Within r²SCAN+rVV10//rev-vdW-DF2, CH3 on N(CH3)2-precovered Mo(321) (3.6 N(CH3)2/nm²) (slab area 1.11 × 10⁻¹⁴ cm² per cell) (remark: the same calculation in rev-vdW-DF2 missed its lab check on clean surfaces) is found to have an adsorption energy E_ads (negative = bound) of -2.28 eV and a ΔΔE_ads vs. clean surface (positive = weaker binding) of 0.55 eV. H2O adsorbed on a (111) rhodium surface already carrying 1.9 acetylacetonate groups per square nanometer (1.57 nm² cell, acac: acetylacetonate) was studied in r²SCAN+rVV10//rev-vdW-DF2 (remark: the same calculation in rev-vdW-DF2 missed its lab check on clean surfaces; the slab's lower magnetic state isn't used), where its adsorption energy E_ads (negative = bound) equals -0.96 eV. SiHCl3 on Si-terminated Mo3Si(110) with 14.8 F atoms per nm² preadsorbed (slab area 1.35 × 10⁻¹⁴ cm² per cell) was studied in optB88-vdW//rev-vdW-DF2 (remark: the same calculation in rev-vdW-DF2 missed its lab check on clean surfaces; the surface itself rearranges; the layer rearranges into a lower form than its reference; may include a further rebuilding of the surface), where its adsorption energy E_ads (negative = bound) equals -0.46 eV. Within optB88-vdW//rev-vdW-DF2, Si2H6 adsorbed on Si-terminated PtSi(011) (axes b < a < c) precovered with 3.8 CH2CHCH2 per nm² (slab area 1.58 × 10⁻¹⁴ cm² per cell) (remark: the same calculation in rev-vdW-DF2 missed its lab check on clean surfaces) is found to have an adsorption energy E_ads (negative = bound) of -0.52 eV and a ΔΔE_ads vs. clean surface (positive = weaker binding) of -0.08 eV. acetic acid adsorbed on TiN(111), with a full layer of F in the places of the next N (molecularly adsorbed at 1.08 per nm²) was studied in vdW-DF2 (remark: not checked against measurements; an idealized termination), where its adsorption energy (negative if bound) equals -0.31 eV. EtSH adsorbed on bare tetragonal SrTiO3(001), TiO2-ended (molecularly adsorbed at 0.83 per nm²) was studied in RPBE-D3//r²SCAN+rVV10 (remark: not checked against measurements; the real surface's reconstruction is left out), where its adsorption energy (negative if bound) equals -0.96 eV. Within optB88-vdW//rev-vdW-DF2, H2O(ads) on (Al,Rh)-terminated RhAl(110) with O preadsorbed at 8.9 nm⁻² (slab area 1.01 × 10⁻¹⁴ cm² per cell) (remark: the same calculation in rev-vdW-DF2 missed its lab check on clean surfaces; the surface itself rearranges; may include a further rebuilding of the surface) is found to have an adsorption energy E_ads (negative = bound) of -1.35 eV and a ΔΔE_ads vs. clean surface (positive = weaker binding) of -0.80 eV. Within r²SCAN+rVV10//rev-vdW-DF2, SiH2Cl2 adsorbed on Ru/Si-terminated CsCl-type RuSi(110) precovered with 3.1 PF3 per nm² (slab area 0.97 × 10⁻¹⁴ cm² per cell) (remark: the same calculation in rev-vdW-DF2 missed its lab check on clean surfaces; it may split as it lands) is found to have an adsorption energy E_ads (negative = bound) of -1.41 eV. Within optB88-vdW//rev-vdW-DF2, SiH3N(CH3)2 adsorbed on Si-terminated MnP-type RhSi(011) (axes b < a < c) precovered with 3.8 N(CH3)2 per nm² (1.58 nm² cell) (remark: the same calculation in rev-vdW-DF2 missed its lab check on clean surfaces; an adsorbed state may be short-lived; it may split as it lands) is found to have an adsorption energy E_ads (negative = bound) of -0.51 eV. adsorbed SiFI3 on the silicon-terminated (210) surface of HfSi (indexed with b < c < a) was studied in RPBE//rev-vdW-DF2 (remark: the same calculation in rev-vdW-DF2 missed its lab check; an adsorbate has partly split; some starts fell apart, so it may be short-lived), where its adsorption energy E_ads (negative = bound) equals -1.34 eV and its formation energy relative to HF(g), SiH4(g), HI(g) and H2(g) equals -4.15 eV. AlCpCl2 adsorbed on Al/Cu-terminated θ-CuAl2(101) was studied in RPBE//rev-vdW-DF2 (remark: the same calculation in rev-vdW-DF2 missed its lab check), where its adsorption energy E_ads (negative = bound) equals -0.42 eV and its energy of formation from Al(s), CH4(g), HCl(g) and H2(g) equals 4.00 eV. OH on the fluorinated MgO(111) surface (bridging F, 13.1 per nm²) (molecularly adsorbed at 1.09 per nm²) was studied in r²SCAN+rVV10 (remark: not checked against measurements), where its adsorption energy (negative if bound) equals -0.13 eV. Within RPBE//rev-vdW-DF2, RuCp2 adsorbed on Al/Ru-terminated RuAl(110) (remark: the same calculation in rev-vdW-DF2 missed its lab check) is found to have an adsorption energy E_ads (negative = bound) of 0.28 eV and an E_form (ref. Ru(s), CH4(g), H2(g)) of 13.25 eV. Within r²SCAN+rVV10//rev-vdW-DF2, NbCl5 on Si-terminated NbSi2(10-12) with 7.8 Cl atoms per nm² preadsorbed (slab area 1.53 × 10⁻¹⁴ cm² per cell) (remark: the same calculation in rev-vdW-DF2 missed its lab check on clean surfaces; the surface itself rearranges; the layer has a lower arrangement that the search missed) is found to have an adsorption energy E_ads (negative = bound) of -0.48 eV. CF2 on AlN(0001), top Al atoms three-quarters OH-terminated and one-quarter H2O-terminated (molecularly adsorbed at 1.00 per nm²) was studied in ωB97M-V//r²SCAN+rVV10 (remark: not checked against measurements; the slab has an unscreened polarization field; the surface is metastable, as it has a lower form; at best metastable, as a reacted form is lower in r2SCAN+rVV10), where its adsorption energy (negative if bound) equals -0.26 eV. TaCl5 on the aminated (001) surface of monoclinic HfO2, carrying 3.8 bridging NH2 and 3.8 bridging OH groups per nm² (molecularly adsorbed at 0.95 per nm²) was studied in HSE06-D3//r²SCAN+rVV10 (remark: not checked against measurements; partly dissociated, with a bond stretched by over 18%; the surface is metastable, as it has a lower form), where its adsorption energy (negative if bound) equals -2.30 eV.